compound; space group; system; method; remark; result
beta-Si3N4; P63/m; Ti on Si's site, with the pure elements as reservoirs; r2SCAN with HSE06 band edges; not checked against measurements; "defect formation energy with E_F halfway between the VBM and CBM 0.11 eV; most stable charge state with the Fermi level at midgap 0.00 e"
Ru(0001), with a full layer of H in fcc hollows; -; "C atom (in C2H7N, which has no bond to the surface; bonded to 3 H and N; one of 2 alike) of reacted Sn(NMe2)4 (split into C6H18N3Sn (on Ru) and C2H7N (with H from the slab, with no bond to the surface)), coverage 0.99 per nm²"; r2SCAN ΔSCF on r2SCAN+rVV10 geometries; "not checked against measurements; other products may be lower; a charge-transfer final state, so the main line may lie higher"; "C 1s core-electron binding energy shift (ΔCEBE) relative to C attached to 3 H and one N in gaseous TDMASn, corrected by adding the work function of the surface without adsorbates -0.59 eV; final-state (screening) part of the C 1s shift (relative to C bonded to 3 H and N in gaseous Sn(NMe2)4, after adding the adsorbate-free surface's work function) -1.55 eV"
atomic H on the Ni-terminated δ-Ni2Si(100) surface; -; axes b < a < c, 1.9 H atoms/nm², most stable site; rev-vdW-DF2; "this method missed its lab check on pure metals; the clean slab may be magnetic"; adsorption energy per H atom with respect to H2 gas (negative when exothermic) -0.31 eV
fragmentation of adsorbed Mo(PF3)5 into Mo(PF3)4 and PF3 adspecies on Si-terminated t-MoSi2(112); -; -; harmonic transition-state theory on r2SCAN+rVV10//rev-vdW-DF2; the same calculation in rev-vdW-DF2 missed its lab check on barriers; "log10(k_f/s⁻¹) at 200 °C -1.0; log10(k_f/s⁻¹) at 300 °C 1.7; log10(k_f/s⁻¹) at 400 °C 3.5"
oxygen vacancy near the a-Al2O3/a-InGa3Zn2O8 interface; -; layer: amorphous InGa3Zn2O8, distance from interface 1: 4.0 Å, bonded atoms: 2 Ga + 1 In; HSE06; "one site in one model; a metastable level; the glass itself may hold the carrier; this method missed its lab check"; "thermodynamic charge-state transition energy (+1/0) measured from the valence band top of amorphous InGa3Zn2O8 2.14 eV; (+1/0) charge transition level below the CBM of amorphous InGa3Zn2O8 0.72 eV; thermodynamic charge-state transition energy (+1/0) measured from the valence band top of amorphous Al2O3 1.91 eV; (+1/0) charge transition level below the CBM of amorphous Al2O3 3.53 eV"
Ir(CH2CHCH2)(CO)3(ads) on H-precovered Ir(211) with an H areal density of 5.5 × 10^14 cm⁻²; -; in-plane cell area 1.82 nm²; rev-vdW-DF2; "an adsorbed state may be short-lived; only a state on top of the layer, and a chemisorbed one may have been missed; it may split as it lands"; "net adsorbate charge (Bader partitioning of the electron density) -0.01 e; adsorption-induced work function shift Δφ -0.11 eV; largest harmonic frequency of the adsorbed species 3132 1/cm"
bare Mo(110); -; "reaction GaCl3 → GaCl2* + Cl* at a full inhibitor layer of (dimethylamino)trimethylsilane (bound by SiMe3(NMe2) → SiC5H14N* + ½ H2; 2.0 per nm²), 1.54 nm² cell, gas at 10 Pa"; transition-state theory on r2SCAN+rVV10; "not checked against measurements; a lower path may exist; from a constrained structure, not a true saddle; other bonds change too; the inhibitors move aside, over an unknown barrier; the top may be a constrained point on the way into the layer; with estimated vibrations"; "lg(r_net / s⁻¹) per site, competing pathways excluded, T = 150 °C -9.9; lg(r_net / s⁻¹) per site, competing pathways excluded, T = 250 °C -5.4; lg(r_net / s⁻¹) per site, competing pathways excluded, T = 350 °C -2.4"
diamond cubic silicon; Fd-3m; interstitial Zn (Zn(i)), charge +1, spin 1/2, about Td symmetry, nucleus: Si with 4 Si at 2.35 to 2.36 Å, 4.72 Å from the atom with the most spin, mean of 4 alike; DD-PBE0 on HSE06 geometries; "probably depends on the cell's size; the isotropic part lacks core polarization"; "isotropic ²⁹Si hyperfine parameter A_iso -15.3 MHz; axial component b of the ²⁹Si hyperfine tensor (A∥ = a + 2b) -0.23 MHz"